{"compound": "2H-MoS2", "space_group": "P63/mmc", "system": "Cl on S's site next to Nb on Mo's site, 2H polytype, at the measured lattice, charge 0, atom: Mo with 5 S at 2.39 to 2.40 Å and 1 Cl at 2.47 Å, 2.5 Å from the defect", "method": "HSE06 ΔSCF on r²SCAN geometries", "remark": "such values missed their lab check, which had only other elements", "Mo 3d core-level binding energy shift from the defect-free crystal [eV]": 0.10}